Computed values

crystal, symmetry, case, theory, remark, result
a Ge dangling bond (backed by three Ge) near the interface of GeO2 on Ge(111), -, "0.8 Å into the Ge from interface 2, Fermi level at the VBM of Ge, against H2 molecules", HSE, one site in one model; not checked against measurements, formation energy of the charge state +1 defect from the hydrogen-passivated site 1.03 eV; formation energy of the charge state 0 defect from the hydrogen-passivated site 0.83 eV; formation energy of the charge state -1 defect from the hydrogen-passivated site 0.99 eV
baddeleyite (zirconia), -, "Al-for-Zr substitution paired with a La-for-Zr substitution (Al_Zr–La_Zr), charge -2, atom: O with 1 Al at 1.84 Å, 1 Zr at 2.07 Å and 1 La at 2.32 Å, 1.8 Å from the defect", r²SCAN, -, ground-state Bader charge of O -1.43 e; change in O Bader charge relative to the perfect crystal -0.13 e
bare Ru(0001), -, "band of the bend of CH bonded to two C and Ru (mixed with the C-C stretch of CH bonded to two C and Ru; C-C stretch of CH bonded to two C; the 4th highest in wavenumber of 6 such; 2 modes per cell) at the reacting site before the step C5H5* + H* → CpH (earlier: CpH dissociates at a bond to H), 1.0 nm² cell", GGA-PBEsol, not checked against measurements, per-cell infrared absorption intensity for light polarized normal to the surface 0.2 km/mol
cubic NiSi2 (nickel disilicide), Fm-3m, "Ga-for-Ni substitution (Ga_Ni), chemical-potential range limited by precipitation of the pure elements or by vacancies forming spontaneously, without other compounds as competing phases", PBEsol on r2SCAN geometries, not checked against measurements, "defect formation energy of dissolved Ga, Ni-rich chemical potentials, bulk Ga reference 3.44 eV; defect formation energy of dissolved Ga, Si-rich chemical potentials, bulk Ga reference 2.09 eV"
β-phase Si3N4 (0001) surface with areal densities of 6.0 NH2/nm² and 6.0 NH/nm², -, "band of the antisymmetric N-H stretch of weakly hydrogen-bonded NH2 bonded to Si (3 modes per cell) at the reacting site before the step N-H* + SiPh(OMe)3 → N-SiPh(OMe)2* + MeOH, A_cell = 1.5 nm²", r2SCAN+rVV10, -, d_avg of the bonds involved in the stretching mode 1.011 Å; longitudinal Cartesian force constant between the bonded atoms 41.8 eV/Å²; H···N hydrogen-bond length 2.24 Å
"initially bare Mo(110), then modified (added H: 1.2 per nm²)", -, "recoil ejection of MoH from the surface, kick along the outward normal to the group MoH as a whole with ligands that it shared with its neighbours, which has 10 Mo-Mo and 2 H-Mo bonds to the surface and whose Mo lies 1.11 Å below the highest atom, 0.84 nm² cell at 0 K", RPBE on r2SCAN geometries, the same calculation in r2SCAN missed its lab check on differences between elements' cohesive energies, rigid separation energy of neutral MoH from the surface (no atoms relaxed) 7.89 eV
adsorbed Na monomer on ML 1T-HfS2, -, -, transition-state theory on HSE06//r2SCAN+rVV10 with r2SCAN+rVV10's prefactor, the same calculation in r2SCAN+rVV10 missed its lab check on barriers; the program warned about an electronic state; may depend on the cell and k-mesh, adatom hop rate per path along the easy diffusion direction at 25 °C 1.9e+10 s⁻¹; adatom hop rate per path along the easy diffusion direction at 100 °C 5.3e+10 s⁻¹
P diffusion along the Σ5 (001) twist grain boundary in fcc Rh, -, -, GGA-PBEsol, the same calculation in r2SCAN missed its lab check, diffusion barrier of the P_RhV_Rh pair along [310] 0.84 eV; diffusion barrier of the P_RhV_Rh pair along [-130] 0.83 eV; migration energy of the P interstitial or interstitialcy along [310] 1.25 eV
c-indium oxide, -, "Mg-for-In substitution paired with a Mo-for-In substitution (Mg_In–Mo_In), charge +1, spin 1/2, on the In site with 6 O at a mean 2.18 Å and the In site with 6 O at a mean 2.19 Å, about C1 symmetry, nucleus: Mo with 6 O at 1.81 to 2.20 Å, part of the defect and with the most spin", HSE, "transition-metal guests' couplings missed their lab check; the orbital term is left out, and may be large", isotropic ⁹⁵Mo hyperfine coupling a 89.9 MHz; molybdenum-95 axial hyperfine coupling b (A∥ = a + 2b) 34.9 MHz
tetragonal CuAl2 (copper dialuminide), I4/mcm, "unsupported 0.75-nm-thick nanosheet with (101) faces, made, atomic layers: 12, termination: Al on Cu (both surfaces), as-cut outer layer spacing: 0.34 Å, adsorbate: N (ordered, top surface), coverage: 4.3 atoms/nm², temperature: 300 K, current direction: [010]", PBEsol on rescaled r2SCAN geometries, not checked against measurements; partly reconstructed from the ideal cut, ballistic-limit G/W 4.28 G₀/nm; area-specific ballistic conductance G_bal/A 0.441 ×10¹⁵ S/m²; (G_bal/A)/(G_bal/A)_bulk 0.462; fraction of bulk conductivity at the same constant scattering time 0.290; ballistic conductance normalised by that of the bare film for the same transport direction 0.641
an N vacancy with added 2 H near the interface of Si3N4 on Si(001), -, 3.7 Å into the amorphous Si3N4 from interface 1, TASK, one site in one model; the passivant doesn't stay bonded at the defect; the defect moves or rebonds away from this site; the same calculation in HSE06 missed its lab check, thermodynamic charge-state transition energy (+1/-1) from the top of the silicon valence band 0.33 eV
MeSH adsorbed on bare monoclinic HfO2(-111), -, "coverage 0.76 per nm², reacted: split into CH3S (on Hf) and H (on O), 1 S-H bond opened", RPBE-D3//r2SCAN+rVV10, not checked against measurements; other products may be lower, reactive adsorption energy relative to the gas-phase molecule (negative = exothermic) -1.19 eV